Simulation summary

Within r2SCAN+rVV10, BaAg₄TeSe₂ [Cmcm, No. 63] is found to have a net moment of 0.00 μB per atom.
VNi₃ [P6₃/mmc, No. 194] was studied in r²SCAN, where its net moment equals 0.03 μB per atom.
Within r²SCAN, CaCo₄B₄ [P4₂/n, No. 86] is found to have a net moment of 0.09 μB per atom.
Y₂NiOsC₄ [Pmm2, No. 25] was studied in r²SCAN, where its net moment equals 0.00 μB per atom.
Within r2SCAN+D4, Bi₄PtBr₄ [C2/m, No. 12] is found to have a net moment of 0.00 μB per atom.
PtBS [P21/c] was studied in r²SCAN, where its net moment equals 0.00 μB per atom.
KI [Fm3̄m, No. 225] was studied in r2SCAN+U, where its net moment equals 0.00 μB per atom.
Within r²SCAN, Cs₂HfS₃ [Cmcm, No. 63] is found to have a net moment of 0.00 μB per atom.